Simulation summary

Q: What does DFT-r2SCAN give for a free-standing (001) nanofilm (thickness 1.23 nm) of PdSi (Pnma) (16 atomic planes, both surfaces ending in Si 0.73 Å above the adjacent Pd plane as cut)?
A: The density of states at the Fermi level is 0.510 states/(eV atom).

Q: What does LDA on PBEsol geometries give for Ru randomly substituted for Rh in Rh (Fm3̄m) (5.8 defects per 100 lattice sites)?
A: The density of states at the Fermi level is 1.2 states/(eV atom).

Q: What does DFT-r2SCAN give for an isolated [21̄1̄0] nanowire with a diameter of 0.74 nm, made of Re (P6₃/mmc) (8 atoms per unit cell) (remark: partly reconstructed from the ideal cut)?
A: The density of states at the Fermi level is 0.923 states/(eV atom).

Q: What does RPBE on rescaled r2SCAN geometries give for a free-standing (010) nanofilm (thickness 0.92 nm) of Ni₂Si (Pnma) (5-layer slab)?
A: The density of states at the Fermi level is 0.638 states/(eV atom).

Task: estimate the DFT-PBEsol result for a free-standing 1.84 nm thick (110) film of Co (Fm-3m) (15 atomic layers) (remark: a lower magnetic state may have been missed).
Answer: density of states at the Fermi level 1.16 states/(eV atom)

Task: estimate the DFT-r2SCAN result for a free-standing (0001) nanofilm (thickness 3.1 nm) of Al₃Ir (P6₃/mmc) (24 atomic planes thick, aluminum outermost on each side, initially 1.32 Å from the aluminum–iridium plane beneath) (remark: magnetic here, unlike the bulk, perhaps spuriously).
Answer: density of states at the Fermi level 0.202 states/(eV atom)

Task: estimate the DFT-PBEsol result for N randomly substituted for Rh in RhSi (Pnma) (12% of Rh sites, equivalent to 6.0 per 100 total lattice sites) (remark: many defects may have changed form on relaxing).
Answer: density of states at the Fermi level 0.31 states/(eV atom)

Q: What does PBEsol on rescaled r2SCAN geometries give for an isolated [110] nanowire with a diameter of 0.78 nm, made of W₂N (I4₁/amd) (modeled as a periodic W₁₆N₈ cell of 24 atoms) (remark: partly reconstructed from the ideal cut; functionals differ widely on its moments; its moments gain little, and may vanish with more k-points)?
A: The density of states at the Fermi level is 0.498 states/(eV atom).

Task: estimate the DFT-PBEsol result for amorphous VSi₂ (a-VSi₂) (rapid quench from the liquid, moments initialised ferromagnetically) (remark: not fully relaxed; a learned potential made the glass).
Answer: density of states at the Fermi level 0.60 states/(eV atom) and energy above the P6222 crystal 0.384 eV/atom

Q: What does PBEsol on rescaled r2SCAN geometries give for an isolated [0001] nanowire with a diameter of 0.97 nm, made of Pd₂Al₃ (P3̄m1) (modeled as a periodic Al₁₄Pd₁₀ cell of 24 atoms)?
A: The density of states at the Fermi level is 0.452 states/(eV atom).

Task: estimate the DFT-PBEsol result for Hf randomly substituted for Ta in Ta (Im3̄m) (12.0 defects per 100 lattice sites).
Answer: density of states at the Fermi level 1.3 states/(eV atom)

Q: What does DFT-PBEsol give for Mn randomly substituted for Ru in Ru (P6₃/mmc) (12.0 per 100 host sites, ferromagnetic initial configuration)?
A: The density of states at the Fermi level is 0.82 states/(eV atom).